wurtzite AlN (P63mc), Hf on Al's site next to O on N's site, in its lowest form at each charge
functional: HSE06
remark: not checked against measurements
(+1/0) charge transition level above the VBM at -1.5% hydrostatic volume change: 4.263 eV
(+1/0) charge transition level above the VBM at +1.5% hydrostatic volume change: 4.122 eV
(+1/0) charge transition level above the VBM at -2% biaxial strain in the (001) plane: 4.401 eV
(+1/0) charge transition level above the VBM at +2% biaxial strain in the (001) plane: 4.003 eV
defect level E(+1/0) − Ev in the most stable orientation, uniaxially stressed along [100] to -1% strain: 4.249 eV
defect level E(+1/0) − Ev in the most stable orientation, uniaxially stressed along [100] to +1% strain: 4.167 eV

amorphous multicomponent oxide with In, Ga and Zn cations in a mole ratio of 10:1:1, O atom (bonded to 3 In and 1 Zn; 2.70 Å from the defect) at an O vacancy holding two H (charge 0; as two H on metals; the missing O was bonded to 3 In and 1 Zn; nearest metals In at 2.1 Å, In at 2.2 Å, Zn at 2.3 Å, In at 3.1 Å and In at 3.2 Å)
functional: LAK on r2SCAN geometries
remark: such values missed their lab check; a learned potential made the glass
C_Q(¹⁷O): 1.63 MHz

gas-phase reaction GaH2(NEt2) → GaH2 + NEt2
functional: PBE0-D3(BJ)
remark: not checked against measurements
DH_298 (bond dissociation enthalpy): 317.5 kJ/mol
reaction entropy ΔSr (298 K, 1 bar): 174 J/(mol K)

low quartz (silica), O interstitial complexed with C incorporated on the Si sublattice, charge +1, spin 1/2, about C1 symmetry, nucleus: Si with 4 O at 1.59 to 1.71 Å, 2.44 Å from the atom with the most spin
functional: PBEsol on HSE06 geometries
spin density integrated over the atom's Voronoi cell: 0.006 electrons

a-InGaZnO4 obtained at a quenching rate of 270 K ps⁻¹, O atom (bonded to 3 Ga at 1.85 to 2.02 Å), defect-free quenched configuration #4
functional: LAK on r2SCAN geometries
remark: such values missed their lab check; a learned potential made the glass
C_Q(¹⁷O): 4.23 MHz

fluorinated (-111) face of monoclinic-phase HfO2 carrying 18.3 fluorine atoms per square nanometer, surface Hf atom (bonded to 3 O and 4 F, and to O of the adsorbate; 2.1 Å below the adsorbate-free surface's top heavy atom) beside intact adsorbed HCOOH, 0.76 nm⁻² coverage
functional: r2SCAN ΔSCF on r2SCAN+rVV10 geometries
remark: its lab check passed, but had no case like this; the surface is metastable, as it has a lower form; its calibration, in a metal, may not carry over; a bond of the surface opens; less sure for a transition metal in a compound
Hf 4f7/2 XPS binding energy referred to the vacuum level of the surface before adsorption and calibrated to a single measured peak: 24.88 eV

amorphous ternary oxide containing indium and zinc in a mole ratio of 1 to 3, Zn atom (bonded to 3 O; to 4 O without the defect; 2.19 Å from the defect) at an O vacancy (charge 0; the missing O was bonded to 4 Zn; nearest metals Zn at 1.5 Å, Zn at 1.9 Å, Zn at 2.2 Å, Zn at 2.3 Å and Zn at 3.3 Å)
functional: r2SCAN
remark: not checked against measurements; a learned potential made the glass; includes a lasting rearrangement of the glass; with the core hole its sign may differ
initial-state ΔBE(Zn 1s) vs. the Zn mean in the defect-free film: 0.59 eV
initial-state ΔBE(Zn 1s) vs. the same atom without the defect: 0.67 eV

amorphous In-Ga-Zn oxide (In:Ga:Zn = 2:3:1), O atom (bonded to 2 Ga and 1 Zn; 2.48 Å from the defect) at an O vacancy holding one H (charge -1; as H on metal; the missing O was bonded to 1 In and 2 Ga; nearest metals Ga at 1.8 Å, Ga at 1.8 Å, In at 2.1 Å, Ga at 3.6 Å and Ga at 3.6 Å)
functional: r2SCAN
remark: such values missed their lab check; a learned potential made the glass; it may ionize in a larger cell; metals trap two of the electrons, and in HSE06 such forms are almost never as stable as charge +1; the sign means little, as η is near 1
C_Q(¹⁷O): 5.05 MHz
quadrupolar asymmetry parameter ηQ: 0.94

gas-phase ion-pair formation e⁻ + SiH(OEt) → SiH⁻ + OEt⁺ (rearranged) + e⁻
functional: CCSD(T)//ωB97X-D3(BJ)
remark: not checked against measurements
0 K thermochemical limit for the reaction: 9.75 eV

gaseous GaC7H18NO, the monomer of Ga2(dmap)2(Me)4, from the crystal with space group P21/c, 4 formula units per primitive cell, hypothetical packing copied from the In analogue, an ordered model of a disordered crystal
functional: rev-vdW-DF2
net dipole moment: 4.59 D

gaseous CoCp2, p = 10 Pa, p(N2) = 100 Pa
functional: unimolecular rate theory on ωB97M-V//PBE0-D3(BJ)
remark: this method missed its lab check on main-group rates; unsure, as CCSD(T) disagrees; a ground state's spin is unsure
log10(k_max / s⁻¹) for total one-step unimolecular decomposition at 100 °C, with k_max an upper bound: -28.5
log10(k_max / s⁻¹) for total one-step unimolecular decomposition at 200 °C, with k_max an upper bound: -18.3
log10(k_max / s⁻¹) for total one-step unimolecular decomposition at 300 °C, with k_max an upper bound: -11.6
log10(k_max / s⁻¹) for total one-step unimolecular decomposition at 400 °C, with k_max an upper bound: -6.9
T(k_tot,upper = 0.01 s⁻¹) for one-step unimolecular decomposition: 550 °C

hydrogenated a-SiC containing 42 atom % H (Si40C44H60 supercell), reaction Si-Si + HCl → Si-Cl + H-Si of one molecule with one Si-Si bond, for cleavage of one 2.28 Å bond chosen for its low TS energy, with attack on Si bound to 2 C and 2 Si, the leaving-group Si joined to 3 C and 1 Si at 103°, 112° and 117° to the cleaved bond
functional: PBE0-D3(BJ) on r2SCAN+rVV10 geometries
remark: barely checked against measurements; the glass is a bond-switching model; other bonds change too; probably about 0.2 eV too low, to judge by coupled cluster on molecules
relative TS energy ΔETS (w.r.t. the gas-phase reactant and guest-free glass): 1.18 eV
Ea (from the molecule's lowest state next to the bond): 1.12 eV